Simulation summary

Q: What does phonons alone in PBEsol, at 300 K, with spin-orbit coupling give for HfScN₂ (R3̄m)?
A: The phonon contribution to the electrical resistivity at 300 K, including spin-orbit effects is 10.13 micro-ohm cm and the electron mean free path λ at 300 K (with SOC) is 10.5 nm.

Task: estimate the phonons alone in PBEsol, at 300 K, with spin-orbit coupling result for Os₄TaHfSc₂ (P4/mmm).
Answer: phonon contribution to the electrical resistivity at 300 K, including spin-orbit effects 5.03 micro-ohm cm and electron mean free path λ at 300 K (with SOC) 35.6 nm

Q: What does phonons alone in PBEsol, at 300 K, with spin-orbit coupling give for Po₂Te (P3̄m1)?
A: The phonon contribution to the electrical resistivity at 300 K, including spin-orbit effects is 27.93 micro-ohm cm and the electron mean free path λ at 300 K (with SOC) is 5.0 nm.

Q: What does phonons alone in PBEsol, at 300 K, with spin-orbit coupling give for B27 HfB?
A: The phonon contribution to the electrical resistivity at 300 K, including spin-orbit effects is 17.88 micro-ohm cm and the electron mean free path λ at 300 K (with SOC) is 6.8 nm.

Task: estimate the phonons alone in PBEsol, at 300 K, with spin-orbit coupling result for Pt₅Te₆ (R3̄m).
Answer: phonon contribution to the electrical resistivity at 300 K, including spin-orbit effects 21.31 micro-ohm cm and electron mean free path λ at 300 K (with SOC) 8.8 nm